Q: What does DFT (PBEsol) give for Y at the Σ19 (116)[1-10] symmetric tilt grain boundary in bcc Mo (solute coverage of one atom per 0.61 nm²) (remark: only its sign in r2SCAN was checked against measurements)?
A: The ΔW<sub>sep</sub> per solute atom (Rice-Wang), as-cleaved solute site, negative for embrittlement is 0.26 eV.

Q: What does RPBE give for interstitial C at the coincidence interface of C54 TiSi2(001) with Si-terminated 3C-SiC(111) (one solute atom per 0.59 nm², matched at 3:7 surface cells, rotated by 10.7°, SiC strained by 1.6% and 1%, with a the shortest axis and c the longest) (remark: the same calculation in r2SCAN missed its lab check; an idealized interface, with no sites tried inside the SiC; on the faces it's nearly two separate defects)?
A: The Rice-Wang strengthening energy per solute atom (positive = strengthening, negative = embrittling), solute remaining on the TiSi<sub>2</sub> surface is -0.33 eV.

Q: What does DFT (PBEsol) give for Mn at the coincidence interface of Mo(110) with N-terminated WC-type TaN(0001) (one solute atom per 1.05 nm², matched at 15:14 surface cells, rotated by 0.4°, TaN strained by 1.4% and -0.7%) (remark: the same calculation in r2SCAN missed its lab check; an idealized interface, with no sites tried inside the TaN; the fracture surfaces are metastable)?
A: The Rice-Wang strengthening energy per solute atom (positive = strengthening, negative = embrittling), solute remaining on the TaN surface is -1.59 eV.

Task: estimate the RPBE result for oxygen at the coincidence-lattice interface of iridium (111) with the nitrogen-terminated (0001) face of WC-type TaN (one solute atom per 1.02 nm², with TaN strained 2.7% and 2.7% to fit a 16:13 surface-cell match at 13.9° rotation) (remark: the same calculation in r2SCAN missed its lab check; an idealized interface, with no sites tried inside the TaN; on the faces it's nearly two separate defects; the fracture surfaces are metastable).
Answer: free-surface minus interface segregation energy per solute atom (Rice-Wang, negative = embrittling), with the solute on the Ir fracture surface -1.75 eV

Task: estimate the r2SCAN meta-GGA result for substitutional Co on the Si sublattice at the Σ5 (210)/[001] STGB in fluorite NiSi<sub>2</sub> (solute coverage of one atom per 1.30 nm²) (remark: not checked against measurements; the fracture surfaces are metastable; the cut leaves faces that lie above the crystal's plain ones).
Answer: ΔW<sub>sep</sub> per solute atom (Rice-Wang), solute at the most stable site of either fracture surface, negative for embrittlement 0.47 eV, areal change in separation energy caused by the solute, for the most favorable site on either fracture surface 0.06 J/m^2 and E(solute at its most stable site on either fracture surface) − E(solute substituted in bulk NiSi<sub>2</sub>) 0.02 eV

Task: estimate the DFT (PBEsol) result for Ru substituting for Cu at the coincidence interface of Al-terminated θ-CuAl2(001) with O-terminated α-quartz SiO2(0001) (one solute atom per 1.08 nm², matched at 3:5 surface cells, rotated by 15°, SiO2 strained by 3.5% and -0.4%) (remark: the same calculation in r2SCAN missed its lab check; an idealized interface, with no sites tried inside the SiO2; the partner has distorted; the conductor would break within itself first; the fracture surfaces are metastable; the bare oxygen-rich face may have a lower form).
Answer: Rice-Wang strengthening energy per solute atom (positive = strengthening, negative = embrittling), solute remaining on the CuAl<sub>2</sub> surface 0.34 eV

Q: What does DFT (PBEsol) give for Ni_Sc at the Al<sub>3</sub>Sc(111)//Ti(0001) CSL interface (1 solute per 0.87 nm², 1:4 surface unit cell match, twist angle 0°, Ti strain -1.6% and -1.6%) (remark: the same calculation in r2SCAN missed its lab check; an idealized interface, with no sites tried inside the Ti; the conductor would break within itself first)?
A: The Rice-Wang strengthening energy per solute atom (positive = strengthening, negative = embrittling), solute remaining on the Al<sub>3</sub>Sc surface is 0.53 eV.

Task: estimate the r2SCAN meta-GGA result for grain-boundary W in fcc Cu, S11 (332)[1-10] symmetric tilt boundary (solute coverage of one atom per 1.20 nm²) (remark: only its sign was checked against measurements).
Answer: ΔW<sub>sep</sub> per solute atom (Rice-Wang), solute at the most stable site of either fracture surface, negative for embrittlement 0.15 eV and areal change in separation energy caused by the solute, for the most favorable site on either fracture surface 0.02 J/m^2

Task: estimate the rev-vdW-DF2 result for Ru in place of Ti at the coincidence-lattice heterointerface of C54 TiSi<sub>2</sub>(001) and a graphene bilayer (area per solute 0.59 nm², surface cells matched 1:4, θ = 0.1°, ε<sub>graphene</sub> = -2.8% and -3.4%, a < b < c convention) (remark: the same calculation in r2SCAN missed its lab check; an idealized interface, with no sites tried inside the graphene; the fracture surfaces are metastable).
Answer: Rice-Wang strengthening energy per solute atom (positive = strengthening, negative = embrittling), solute remaining on the TiSi<sub>2</sub> surface -0.21 eV

Task: estimate the r2SCAN meta-GGA result for the Cl-for-Si substitution at the coincidence interface of N-terminated wurtzite AlN(000-1) on tetragonal MoSi<sub>2</sub>(110) (one solute atom per 0.71 nm², with AlN strained -2.8% and -3.1% to fit a 4:9 surface-cell match at 0.1° rotation) (remark: this method missed its lab check; an idealized interface, with no sites tried inside the AlN; the conductor would break within itself first; the fracture surfaces are metastable).
Answer: Rice-Wang strengthening energy per solute atom (positive = strengthening, negative = embrittling), solute remaining on the MoSi<sub>2</sub> surface -3.49 eV and ΔW<sub>sep</sub> (solute on the MoSi<sub>2</sub> fracture surface) -0.79 J/m^2

Task: estimate the r2SCAN meta-GGA result for P_Sc at the Al<sub>3</sub>Sc(111)//Ru(0001) CSL interface (1 solute per 0.87 nm², 3:13 surface unit cell match, twist angle 16.1°, Ru strain 2.7% and 2.7%) (remark: this method missed its lab check; an idealized interface, with no sites tried inside the Ru; the conductor would break within itself first).
Answer: Rice-Wang strengthening energy per solute atom (positive = strengthening, negative = embrittling), solute remaining on the Al<sub>3</sub>Sc surface 0.82 eV and ΔW<sub>sep</sub> (solute on the Al<sub>3</sub>Sc fracture surface) 0.15 J/m^2

Task: estimate the DFT (PBEsol) result for Zn segregating to the (21-31) twin boundary of hexagonal close-packed Ru (solute coverage of one atom per 0.93 nm²) (remark: only its sign in r2SCAN was checked against measurements).
Answer: ΔW<sub>sep</sub> per solute atom (Rice-Wang), solute at the most stable site of either fracture surface, negative for embrittlement -1.42 eV

Q: What does DFT (PBEsol) give for Hf at the coincidence interface of Cu(111) with Ta-terminated trigonal Ta2N(0001) (one solute atom per 0.72 nm², matched at 13:9 surface cells, rotated by 13.9°, Ta2N strained by -1.2% and -1.2%) (remark: the same calculation in r2SCAN missed its lab check; an idealized interface, with no sites tried inside the Ta2N; the conductor would break within itself first)?
A: The free-surface minus interface segregation energy per solute atom (Rice-Wang, negative = embrittling), with the solute on the Cu fracture surface is 0.07 eV.

Q: What does DFT (PBEsol) give for Cu substituting for Al at the coincidence interface of Al<sub>3</sub>Sc(111) with N-terminated wurtzite AlN(000-1) (one solute atom per 1.16 nm², with AlN strained 3.2% and 3.2% to fit a 4:13 surface-cell match at 13.9° rotation) (remark: the same calculation in r2SCAN missed its lab check; an idealized interface, with no sites tried inside the AlN; the conductor would break within itself first; the fracture surfaces are metastable)?
A: The Rice-Wang strengthening energy per solute atom (positive = strengthening, negative = embrittling), solute remaining on the Al<sub>3</sub>Sc surface is 0.10 eV.

Q: What does r2SCAN meta-GGA give for Ti in place of Sc at the Al<sub>3</sub>Sc(111) / TaN(0001) (WC-type, N-terminated) coincidence interface (one solute atom per 0.87 nm², with TaN strained -1.6% and -1.6% to fit a 1:4 surface-cell match at 0° rotation) (remark: this method missed its lab check; an idealized interface, with no sites tried inside the TaN; the conductor would break within itself first; the fracture surfaces are metastable)?
A: The Rice-Wang strengthening energy per solute atom (positive = strengthening, negative = embrittling), solute remaining on the Al<sub>3</sub>Sc surface is -0.27 eV and the ΔW<sub>sep</sub> (solute on the Al<sub>3</sub>Sc fracture surface) is -0.05 J/m^2.

Task: estimate the RPBE result for rhenium at the coincidence-lattice interface of copper (111) with the tantalum-terminated (0001) face of WC-type TaN (one solute atom per 0.66 nm², with TaN strained -0.6% and -0.6% to fit a 4:3 surface-cell match at 30° rotation) (remark: the same calculation in r2SCAN missed its lab check; an idealized interface, with no sites tried inside the TaN; the conductor would break within itself first).
Answer: Rice-Wang strengthening energy per solute atom (positive = strengthening, negative = embrittling), solute remaining on the TaN surface 0.12 eV

Q: What does DFT (PBEsol) give for substitutional Ni on the Co sublattice at the Σ5 (310)/[001] STGB in fluorite CoSi<sub>2</sub> (solute coverage of one atom per 0.89 nm²) (remark: not checked against measurements; the fracture surfaces are metastable)?
A: The ΔW<sub>sep</sub> per solute atom (Rice-Wang), solute at the most stable site of either fracture surface, negative for embrittlement is -0.26 eV.

Q: What does DFT (PBEsol) give for Mo incorporated on the Si sublattice where C54-type TiSi<sub>2</sub>(001) coherently joins O-terminated low-quartz SiO<sub>2</sub>(0001) (one solute atom per 0.59 nm², matched at 1:1 surface cells, rotated by 0.1°, SiO<sub>2</sub> strained by -2.9% and -3.4%, with a the shortest axis and c the longest) (remark: the same calculation in r2SCAN missed its lab check; an idealized interface, with no sites tried inside the SiO2; the conductor would break within itself first; the fracture surfaces are metastable; the bare oxygen-rich face may have a lower form)?
A: The Rice-Wang strengthening energy per solute atom (positive = strengthening, negative = embrittling), solute remaining on the TiSi<sub>2</sub> surface is -0.04 eV.

Q: What does r2SCAN meta-GGA give for Zn segregated to the coincidence interface between Mo(110) and Ti(0001) (1 solute per 1.05 nm², 15:14 surface unit cell match, twist angle 0.4°, Ti strain 1.4% and -0.6%) (remark: this method missed its lab check; an idealized interface, with no sites tried inside the Ti; the partner has distorted; may depend strongly on the coverage; the host has moments that may be an artifact)?
A: The free-surface minus interface segregation energy per solute atom (Rice-Wang, negative = embrittling), with the solute on the Mo fracture surface is 0.12 eV and the change in work of separation per unit area (solute on the Mo fracture surface) is 0.02 J/m^2.

Q: What does RPBE give for Ge at the coincidence-site interface formed by Ru(0001) and WC-structure TaN(0001) with Ta termination (one solute atom per 1.01 nm², with TaN strained 2.2% and 2.2% to fit a 16:13 surface-cell match at 13.9° rotation) (remark: the same calculation in r2SCAN missed its lab check; an idealized interface, with no sites tried inside the TaN; the conductor would break within itself first)?
A: The Rice-Wang strengthening energy per solute atom (positive = strengthening, negative = embrittling), solute remaining on the TaN surface is -0.90 eV.

Q: What does DFT (PBEsol) give for P substituting for Co at the coincidence interface of Si-terminated CoSi2(111) with N-terminated wurtzite AlN(000-1) (one solute atom per 1.10 nm², with AlN strained 0.7% and 0.7% to fit a 9:13 surface-cell match at 13.9° rotation) (remark: the same calculation in r2SCAN missed its lab check; an idealized interface, with no sites tried inside the AlN; the conductor would break within itself first)?
A: The Rice-Wang strengthening energy per solute atom (positive = strengthening, negative = embrittling), solute remaining on the CoSi<sub>2</sub> surface is -1.50 eV.

Q: What does DFT (PBEsol) give for Ag segregant at the N-terminated Mo(110)/TiN(111) coincidence interface (one solute atom per 0.98 nm², with TiN strained 0.2% and -2.7% to fit a 14:13 surface-cell match at 0.8° rotation) (remark: the same calculation in r2SCAN missed its lab check; an idealized interface, with no sites tried inside the TiN; the fracture surfaces are metastable)?
A: The free-surface minus interface segregation energy per solute atom (Rice-Wang, negative = embrittling), with the solute on the Mo fracture surface is -1.75 eV.

Q: What does DFT (PBEsol) give for Cu substituting for Al at the Σ5 (210)[001] symmetric tilt grain boundary in NiAl with the CsCl structure (solute coverage of one atom per 0.73 nm²) (remark: not checked against measurements)?
A: The ΔW<sub>sep</sub> per solute atom (Rice-Wang), solute at the most stable site of either fracture surface, negative for embrittlement is -0.19 eV.

Q: What does DFT (PBEsol) give for the C54 TiSi<sub>2</sub>(001)/bcc Ta(110) coincidence interface with Al at a substitutional Ti site (1 solute atom per 1.18 nm², 6:15 surface cell match, 10.7° rotation, Ta strained by 1.6% and 0.2%, a < b < c setting) (remark: the same calculation in r2SCAN missed its lab check; an idealized interface, with no sites tried inside the Ta; the conductor would break within itself first)?
A: The free-surface minus interface segregation energy per solute atom (Rice-Wang, negative = embrittling), with the solute on the Ta fracture surface is 0.15 eV.

Task: estimate the DFT (PBEsol) result for niobium atom replacing rhodium at the Σ3 [1-10](111) symmetric tilt grain boundary in RhAl of CsCl type (solute coverage of one atom per 0.61 nm²) (remark: not checked against measurements; the fracture surfaces are metastable).
Answer: ΔW<sub>sep</sub> per solute atom (Rice-Wang), as-cleaved solute site, negative for embrittlement 0.61 eV

Task: estimate the DFT (PBEsol) result for hafnium at the coincidence interface joining Ru(0001) to β-Si<sub>3</sub>N<sub>4</sub>(0001) (one solute atom per 1.58 nm², with Si<sub>3</sub>N<sub>4</sub> strained 2.6% and 2.6% to fit a 25:3 surface-cell match at 30° rotation) (remark: the same calculation in r2SCAN missed its lab check; an idealized interface, with no sites tried inside the Si3N4; the fracture surfaces are metastable).
Answer: free-surface minus interface segregation energy per solute atom (Rice-Wang, negative = embrittling), with the solute on the Ru fracture surface 0.54 eV

Q: What does r2SCAN meta-GGA give for Co substituting for Ru at the Σ5 (210)[001] symmetric tilt grain boundary in RuAl with the CsCl structure (solute coverage of one atom per 1.19 nm²) (remark: not checked against measurements; the host has moments that may be an artifact)?
A: The ΔW<sub>sep</sub> per solute atom (Rice-Wang), solute at the most stable site of either fracture surface, negative for embrittlement is -0.31 eV, the areal change in separation energy caused by the solute, for the most favorable site on either fracture surface is -0.04 J/m^2 and the E(solute at its most stable site on either fracture surface) − E(solute substituted in bulk RuAl) is -0.57 eV.

Q: What does RPBE give for the Ta-for-Al substitution at the Σ11 (113) symmetric [1-10] tilt GB in Al<sub>3</sub>Sc (L1_2) (solute coverage of one atom per 1.11 nm²) (remark: not checked against measurements)?
A: The ΔW<sub>sep</sub> per solute atom (Rice-Wang), solute at the most stable site of either fracture surface, negative for embrittlement is 0.25 eV.

Q: What does DFT (PBEsol) give for interstitial B at the (011) twin boundary in MnP-type NiSi (one solute atom per 0.66 nm²) (remark: not checked against measurements)?
A: The ΔW<sub>sep</sub> per solute atom (Rice-Wang), as-cleaved solute site, negative for embrittlement is -0.98 eV.

Task: estimate the RPBE result for the Ir(111)/Si-terminated 3C-SiC(111) coincidence interface containing Ti (one solute atom per 0.77 nm², with SiC strained 1.9% and 1.9% to fit a 4:3 surface-cell match at 30° rotation) (remark: the same calculation in r2SCAN missed its lab check; an idealized interface, with no sites tried inside the SiC; the conductor would break within itself first).
Answer: free-surface minus interface segregation energy per solute atom (Rice-Wang, negative = embrittling), with the solute on the Ir fracture surface -0.28 eV

Task: estimate the RPBE result for aluminum substituted on an Si site at the coincidence interface of tetragonal WSi<sub>2</sub>(110) with Si-terminated 3C-polytype SiC(111) (one solute atom per 0.71 nm², with SiC strained -1.7% and -2.5% to fit a 4:9 surface-cell match at 0.2° rotation) (remark: the same calculation in r2SCAN missed its lab check; an idealized interface, with no sites tried inside the SiC).
Answer: Rice-Wang strengthening energy per solute atom (positive = strengthening, negative = embrittling), solute remaining on the WSi<sub>2</sub> surface -0.21 eV

Q: What does r2SCAN meta-GGA give for W at the coincidence interface of Cu(111) with Ru(0001) (one solute atom per 0.72 nm², matched at 13:12 surface cells, rotated by 16.1°, Ru strained by -2.7% and -2.7%) (remark: this method missed its lab check; an idealized interface, with no sites tried inside the Ru; the conductor would break within itself first)?
A: The free-surface minus interface segregation energy per solute atom (Rice-Wang, negative = embrittling), with the solute on the Cu fracture surface is 1.21 eV and the change in work of separation per unit area (solute on the Cu fracture surface) is 0.27 J/m^2.